r²SCAN+rVV10//rev-vdW-DF2 predicts that the surface reaction CH₂OH_ads → CH₂_ads + OH_ads over Ru(10-11) (remark: not checked against measurements) has a reaction energy for separately adsorbed reactants and products of -1.30 eV.